We ran LAK on r2SCAN geometries on an O atom (bonded to 2 In and 1 Ga; 3.37 Å from the defect) at an O vacancy (charge +2; the missing O was bonded to 1 In and 2 Ga; nearest metals In at 1.8 Å, Ga at 1.9 Å, Ga at 2.2 Å, Ga at 3.5 Å and Zn at 3.7 Å) in amorphous oxide with a metal composition of In:Ga:Zn = 1:2:1 (remark: such values missed their lab check; a learned potential made the glass; includes a lasting rearrangement of the glass) and found that its C_Q(¹⁷O) is 4.60 MHz.

We ran RPBE on Ni at the (10-11)[1-210] symmetric tilt grain boundary in hcp Ru (1.52 solute atoms per nm²) (remark: the same calculation in r2SCAN missed its lab check) and found that its most negative segregation energy among the sites, from the most stable site in bulk Ru (negative = attractive) is -0.42 eV.

When gaseous SnCl4(OH2)⁺ (doublet, cation of: aquatetrachlorotin) is calculated with ωB97X-D3(BJ), the Sn Hirshfeld charge is 0.62 e, the minimum Hirshfeld atomic charge q(Cl) is -0.05 e, the most positive chlorine Hirshfeld atomic charge is 0.11 e, the Hirshfeld charge on the aqua ligand is 0.31 e, the Hirshfeld spin population on the Sn atom is 0.01 and the min. Hirshfeld spin on one Cl atom is 0.00.

When the reaction Zn(py)* + pyridine(g) → Zn(py)2* (py = pyridine) at a top Zn atom (originally bonded to 5 F) on ZnF2(110) (1.65 nm² cell) is calculated with ωB97M-V//r2SCAN+rVV10 (remark: not checked against measurements; a state may be metastable), the ligand-uptake reaction energy is -0.68 eV.